Task: estimate the r²SCAN result for Fe substituting for Mn in VMn2Al5 [I4/mmm] (1 in 8) (remark: doubtful).
Answer: density of states within about 0.4 eV of the Fermi energy 0.421 states/eV per atom, degree of spin polarisation around EF -25.35 %, M_tot per cell 18.21 μ_B and maximum atom-resolved spin moment 2.928 μ_B

Q: What does HSE06 give for the (1 1 0) face of ScCuSnS₃ [No. 36] (10.8 Å thick film)?
A: The calculated bandgap energy is 2.24 eV.

Task: estimate the PBEsol result for the (112̄0) face of SrNiF₆ [No. 166] (3.6 Å thick film).
Answer: valence band maximum below the vacuum level 8.37 eV

Q: What does r²SCAN+rVV10 give for the (110) surface of MgZrNi2Bi2 [I-42d] (8.7 Å film) (remark: doubtful: the gap is so narrow that the bands may be crossed or inverted)?
A: The calculated bandgap energy is 0.10 eV.